PBEsol (partly with r2SCAN force constants) + T-matrix run on 4H-SiC (space group P63mc), Mo on C's site, 4H polytype, hexagonal (h) C site, charge +2, Mo relaxed off the site, like an interstitial beside a vacancy (remark: not checked against measurements; the defect's scattering is probably a little low; a weak resonance can come from the cell's size; from a small supercell, whose images affect the defect strongly) finished: resonant phonon-scattering frequency = 3.0 THz